crystal & system & functional & remark & log10 of the rate constant of crossing the barrier in s⁻¹ (from the adsorbed state, 100 °C) & log10 of the rate constant of crossing the barrier in s⁻¹ (from the adsorbed state, 200 °C) & log10 of the rate constant of crossing the barrier in s⁻¹ (from the adsorbed state, 300 °C) & log10 of the rate constant of crossing the barrier in s⁻¹ (from the adsorbed state, 400 °C) \\
\hline
α-cristobalite SiO2(101) with 4.9 single silanols per nm² & reaction Y-O-H* + TiCl4 → Y-O-TiCl3* + HCl (next cycle's ligand exchange; following O-H* + YCp3 → O-Y(C5H5)2* + CpH and then O-Y(C5H5)2* + H2O → O-Y(C5H5)(OH)* + CpH and then O-Y(C5H5)(OH)* + H2O → O-Y(OH)2* + CpH; the grafted Y is bonded to three O and one OH of the surface), 1.63 nm² cell & transition-state theory on RPBE//r2SCAN+rVV10 & r2SCAN+rVV10 missed its lab check on barriers; a surface group had already gained or lost an atom, unlike in the equation; the starting fragment isn't quite the equation's & 7.2 & 8.4 & 9.2 & 9.8 \\